Q: What does HSE06 give for V_GaH_2 near the interface of amorphous Al2O3 on amorphous InGa3Zn2O8 (2.2 Å into the amorphous InGa3Zn2O8 from interface 1) (remark: one site in one model; includes a wider rearrangement of the stack; not checked against measurements)?
A: The binding energy (positive if bound) relative to 2 separate atoms of interstitial H 5.5 Å into the amorphous InGa3Zn2O8 (Fermi level at mid-gap of amorphous InGa3Zn2O8) is 0.25 eV.